Computed values

## Cs2HfWCl6 (P-3m1, trigonal)
PET-MAD-S 1.6 (machine-learned potential) results
remark: without LO-TO splitting
highest zone-center phonon: 286 cm-1

## InGa2N3 (P3m1, trigonal)
DFT (PBEsol) results
hole mass (harmonic mean over directions): 0.208 m_e

## wurtzite GaAs, (0001) biaxial strain, ε = +1.5%
DFT (PBE) results
strain normal to the (0001) plane: -0.475 %

## MnCd2Al (Fm-3m, cubic)
PBE+SOC results
density of states within about 0.2 eV of the Fermi level: 0.595 states/eV per atom
mean Fermi velocity: 3.898 10⁵ m/s
largest spin moment on one atom: 3.513 μB